| Formula | Space group | Case | Method | Remark | Result |
|---|---|---|---|---|---|
| ZrSmO2N | Pmn21 | - | GW (G0W0@r2SCAN) | 4f levels left out | calculated bandgap 4.03 eV |
| Hf2KS4 | P21/m | - | GGA-PBEsol | - | density ρ 5.08 g/cm^3; energy above the convex hull of competing phases -26 meV atom⁻¹; N(EF) 0.30 per eV per atom |
| Ca7Mn16ZnAs16 | Cm | - | r²SCAN | - | modulus of elasticity in shear 36 GPa; Young's modulus of elasticity 88 GPa |
| Sn15Cd8TcMg8As32 | P-4 | - | r2SCAN+rVV10 | - | largest local moment 0.58 μ_B; Js 0.00 T; ferromagnetic stabilization energy relative to the lowest competing magnetic order -1 meV per magnetic atom |
| AlY3O6 | Cmc21 | - | r²SCAN | - | density ρ 4.96 g/cm^3; energy above the convex hull of competing phases 15 meV atom⁻¹; cohesive energy of the solid 7.04 eV atom⁻¹ |
| WCoN2 | P63/mmc | - | r²SCAN | - | density ρ 11.65 g/cm^3; energy above the convex hull of competing phases -4 meV atom⁻¹; cohesive energy of the solid 5.92 eV atom⁻¹; N(EF) 0.01 per eV per atom |
| Zn2Mg9As4Te5 | R-3m | - | r2SCAN+rVV10 | - | average volume per atom 22.9 Å³/atom |
| Ta2InCs3F14 | P21/m | - | r²SCAN | - | average volume per atom 20.0 Å³/atom |
| SnIn2CdN4 | Pmn21 | - | HSE06 | - | calculated bandgap 0.77 eV |
| AlIr2La2 | C2/c | (11-1) facet | RPBE | on (11−1), nearest to Ir | final-state energy EFS for N2 dissociation (adjacent fragments, RPBE) -0.16 eV |
| VLi2KTe4 | I-42m | (001) facet | r2SCAN+rVV10 | perhaps lowered by a distortion | E_surf 0.29 J/m² |
| Ti4N5H | I4 | - | r²SCAN | - | formation enthalpy -1.61 eV atom⁻¹ |
| Re2MoAs7 | Cmce | - | r2SCAN+rVV10 | - | average volume per atom 16.9 Å³/atom |
| HfGa7Sb8 | F-43m | - | r2SCAN+rVV10 | - | formation enthalpy -0.10 eV atom⁻¹ |
| KZnN2H4F | C2/c | - | HSE06 | - | net magnetic moment μ 0.00 μB/atom |
| CuCsTe | Cmcm | - | HSE06 | - | calculated bandgap 2.66 eV |
| Sr2CrGeO6 | Fm-3m | - | r²SCAN | - | formation enthalpy -2.55 eV atom⁻¹ |
| Sn3CeO8 | P2/c | (211) facet | r²SCAN | - | E_surf 1.23 J/m² |
| Zn8Be8Ge15WN32 | P-4 | (110) surface | r²SCAN | - | E_surf 1.87 J/m² |
| CoZr3Si3 | Cmcm | - | r²SCAN | - | density ρ 6.06 g/cm^3; energy above the convex hull of competing phases 12 meV atom⁻¹; cohesive energy of the solid 6.02 eV atom⁻¹; N(EF) 0.30 per eV per atom |
| (SF6)(F2) | P-1 | (012) surface | r2SCAN+rVV10 | - | E_surf 0.09 J/m² |
| RhPdSe2S2 | Pca21 | (010) facet, slab: large | BEEF-vdW, on RPBE's structures | - | O adsorption energy (BEEF-vdW) 1.94 eV; OOH adsorption energy (BEEF-vdW) 3.99 eV; BEEF-vdW adsorption energy difference E_ads(O) − E_ads(OOH) -2.04 eV |
| TiYSi | P4/nmm | - | r²SCAN | - | average volume per atom 20.7 Å³/atom |
| W4Al | I4/m | - | a learned potential, in random cells that it relaxed and DFT didn't | - | MLFF-predicted energy of ordering for MLFF-relaxed structures not relaxed in DFT 26 meV atom⁻¹ |
| ZnCa3NaAsSe3 | P4/nmm | neutral Se-site vacancy (VSe), under selenium-rich conditions | r2SCAN+rVV10 | - | formation energy E_f 4.98 eV |
| Rh5IrAs3 | Amm2 | - | r²SCAN | - | density ρ 11.66 g/cm^3; energy above the convex hull of competing phases 198 meV atom⁻¹; cohesive energy of the solid 5.06 eV atom⁻¹; N(EF) 0.82 per eV per atom |
| AlIrOsZr | F-43m | - | r²SCAN | - | bulk elastic modulus 233 GPa |
| Hf10C6As5 | P-6m2 | - | r²SCAN | - | net magnetic moment μ 0.00 μB/atom |
| Y6TaO12 | R-3 | - | r²SCAN | - | elongation of the Wulff polyhedron 1; equilibrium crystal shape (ECS) flatness 1; surface area fraction of the dominant form on the equilibrium crystal shape 73 %; area-weighted mean surface energy from the Wulff construction 0.91 J/m²; ΔEf (5 nm particle) -3.547 eV atom⁻¹; particle sphericity from the Wulff construction 0.85 |
| C40 NbSi2 | P6422 | (11-21) facet, slab: large | the study of adsorption in BEEF-vdW (on RPBE's structures) | - | BEEF-vdW ensemble uncertainty in the H adsorption energy 0.09 eV |
| Sc9Tl7O24 | P-1 | - | r²SCAN | - | calculated minimum direct band gap 1.78 eV |
| SnZn2O4 | R-3 | - | HSE06 | - | calculated bandgap 2.87 eV |